Computed values

Task: estimate the vdW-DF3-opt2 result for a 2D sheet of Hf3Te2 in I4/mmm, tetragonal (2 layers).
Answer: WF 4.3 eV

Task: estimate the DFT-r2SCAN result for the (100) face of CaGe2PdPt in P4/nmm, tetragonal (6.5 Å film).
Answer: WF 4.1 eV

Task: estimate the DFT-HSE06 result for the (100) surface of MnPt7Si2 in I4/mmm (7.9 Å film) (remark: not the ground state).
Answer: WF 5.0 eV

Q: What does HISS give for a 2D sheet of MoS3SeV in Pm, monoclinic (1 layer) (remark: doubtful)?
A: The WF is 6.2 eV.

Task: estimate the N12 result for the (001) surface of Pt2Cu in Pnma (16.2 Å film).
Answer: WF 4.7 eV

Q: What does DFT (LDA) give for a (101) thin film of BiF2Sr2 (about 8 Å thick (on the ordered crystal's own axes)) (remark: doubtful)?
A: The WF is 2.4 eV.

Q: What does DFT-PBEsol give for the (11-20) face of AgBaPdZn in R3m, rhombohedral (11.2 Å film)?
A: The WF is 3.2 eV.

Q: What does DFT-HSE06 give for the (100) face of Cu2InPd8 in C2/m, monoclinic (13.2 Å film)?
A: The WF is 4.8 eV.